{"formula": "polar o-phase (Pca21) HfO2 (101) film with 8 layers of metal ions and vacuum on both sides", "case": "polar axis [001], H2O-covered surfaces (1 H2O/36 Å² each)", "xc": "r2SCAN+rVV10", "remark": "not checked against measurements; it may have no barrier to the lower form; only metastable", "mean bond length in cation plane 1 from the P+ surface [Å]": 2.082, "mean bond length in cation plane 2 from the P+ surface [Å]": 2.110, "mean bond length in cation plane 3 from the P+ surface [Å]": 2.125, "mean bond length in cation plane 4 from the P+ surface [Å]": 2.117, "mean bond length in cation plane 5 from the P+ surface [Å]": 2.116, "mean bond length in cation plane 6 from the P+ surface [Å]": 2.121}
{"formula": "freestanding ZrO2 membrane with (101) faces and 7 cation layers, derived from the centrosymmetric Pbcn polymorph", "case": "5.0 x 5.6 x 5.2 Å reference cell for hkl, uncovered surfaces", "xc": "r2SCAN+rVV10", "remark": "not checked against measurements; the Pbcn crystal isn't quite a minimum", "mean bond length in cation plane 1 from the higher-E_vac surface [Å]": 2.095, "mean bond length in cation plane 2 from the higher-E_vac surface [Å]": 2.118, "mean bond length in cation plane 3 from the higher-E_vac surface [Å]": 2.088, "mean bond length in cation plane 4 from the higher-E_vac surface [Å]": 2.098, "mean bond length in cation plane 5 from the higher-E_vac surface [Å]": 2.090, "mean bond length in cation plane 6 from the higher-E_vac surface [Å]": 2.146}